Calculated properties

GeBrCl (space group P-1) by r²SCAN+rVV10 shifted to the HSE06 gap => long-wavelength index of refraction 2.17, optical permittivity ε_opt 4.73, real refractive index (589 nm) 2.28, optical anisotropy Δn in the long-wavelength limit 0.261, refractive-index anisotropy at 589 nm 0.340, Abbe value 15
RbBeVO4 (space group Pna21) by r²SCAN shifted to the HSE06 gap => long-wavelength index of refraction 1.81, optical permittivity ε_opt 3.29, real refractive index (589 nm) 1.85, optical anisotropy Δn in the long-wavelength limit 0.012, refractive-index anisotropy at 589 nm 0.014, Abbe value 29
K3LiZn2H8 (space group P-3m1) by r²SCAN shifted to the HSE06 gap => long-wavelength index of refraction 1.74, optical permittivity ε_opt 3.02, real refractive index (589 nm) 1.78, optical anisotropy Δn in the long-wavelength limit 0.009, refractive-index anisotropy at 589 nm 0.012, Abbe value 25
Rb2Ni3S4 (space group P63/mmc) by r²SCAN shifted to the HSE06 gap => long-wavelength index of refraction 2.33, optical permittivity ε_opt 5.44, real refractive index (589 nm) 2.55, optical anisotropy Δn in the long-wavelength limit 0.155, refractive-index anisotropy at 589 nm 0.154, optical absorption edge at 1 μm⁻¹ (direct transitions only) 2.66 eV
SrBeGe2O6 (space group C2/c) by r²SCAN shifted to the HSE06 gap => long-wavelength index of refraction 1.70, optical permittivity ε_opt 2.88, real refractive index (589 nm) 1.72, optical anisotropy Δn in the long-wavelength limit 0.038, refractive-index anisotropy at 589 nm 0.041, Abbe value 51
Li7Co3Mn2O12 (space group C2/m) by r²SCAN+U shifted to the HSE06 gap => long-wavelength index of refraction 2.21, optical permittivity ε_opt 4.88, real refractive index (589 nm) 2.30, optical anisotropy Δn in the long-wavelength limit 0.173, refractive-index anisotropy at 589 nm 0.196, Abbe value 18
LiBaP (space group P63/mmc) by r²SCAN+rVV10 shifted to the HSE06 gap => long-wavelength index of refraction 2.72, optical permittivity ε_opt 7.38, real refractive index (589 nm) 3.34, optical anisotropy Δn in the long-wavelength limit 0.212, refractive-index anisotropy at 589 nm 0.167, optical absorption edge at 1 μm⁻¹ (direct transitions only) 1.72 eV
CeAgVO5 (space group C2/c) by r²SCAN shifted to the HSE06 gap => long-wavelength index of refraction 2.07, optical permittivity ε_opt 4.27, real refractive index (589 nm) 2.16, optical anisotropy Δn in the long-wavelength limit 0.153, refractive-index anisotropy at 589 nm 0.170, Abbe value 14
K2NpBr2Cl4 (space group C2/m) by r²SCAN+rVV10 shifted to the HSE06 gap => long-wavelength index of refraction 1.73, optical permittivity ε_opt 3.00, real refractive index (589 nm) 1.77, optical anisotropy Δn in the long-wavelength limit 0.042, refractive-index anisotropy at 589 nm 0.050, Abbe value 31
RbNaCd3O4 (space group Cm) by r²SCAN shifted to the HSE06 gap => long-wavelength index of refraction 2.01, optical permittivity ε_opt 4.05, real refractive index (589 nm) 2.31, optical anisotropy Δn in the long-wavelength limit 0.093, refractive-index anisotropy at 589 nm 0.151, optical absorption edge at 1 μm⁻¹ (direct transitions only) 1.81 eV
NaInCr2O8·2H2O (space group C2/m) by r²SCAN shifted to the HSE06 gap => long-wavelength index of refraction 1.94, optical permittivity ε_opt 3.76, real refractive index (589 nm) 2.01, optical anisotropy Δn in the long-wavelength limit 0.103, refractive-index anisotropy at 589 nm 0.113, Abbe value 18
C28H38Cl2Cu2N2P2PtS2 (space group P-1) by r²SCAN+rVV10 shifted to the HSE06 gap => long-wavelength index of refraction 1.85, optical permittivity ε_opt 3.43, real refractive index (589 nm) 1.94, optical anisotropy Δn in the long-wavelength limit 0.322, refractive-index anisotropy at 589 nm 0.428, Abbe value 11
Ra2SrS3 (space group P-3m1) by r²SCAN+rVV10 shifted to the HSE06 gap => long-wavelength index of refraction 2.09, optical permittivity ε_opt 4.36, real refractive index (589 nm) 2.17, optical anisotropy Δn in the long-wavelength limit 0.008, refractive-index anisotropy at 589 nm 0.012, Abbe value 16
Zn2GeSe4 (space group I-4) by r²SCAN shifted to the HSE06 gap => long-wavelength index of refraction 2.64, optical permittivity ε_opt 6.98, real refractive index (589 nm) 2.97, optical anisotropy Δn in the long-wavelength limit 0.041, refractive-index anisotropy at 589 nm 0.030, optical absorption edge at 1 μm⁻¹ (direct transitions only) 2.07 eV
Rb3PuV2O8 (space group P-3m1) by r²SCAN shifted to the HSE06 gap => long-wavelength index of refraction 1.93, optical permittivity ε_opt 3.74, real refractive index (589 nm) 2.07, optical anisotropy Δn in the long-wavelength limit 0.013, refractive-index anisotropy at 589 nm 0.090, optical absorption edge at 1 μm⁻¹ (direct transitions only) 2.48 eV
K2AuI (space group P21/m) by r²SCAN+rVV10 shifted to the HSE06 gap => long-wavelength index of refraction 2.29, optical permittivity ε_opt 5.22, real refractive index (589 nm) 2.85, optical anisotropy Δn in the long-wavelength limit 0.559, refractive-index anisotropy at 589 nm 1.577, optical absorption edge at 1 μm⁻¹ (direct transitions only) 1.76 eV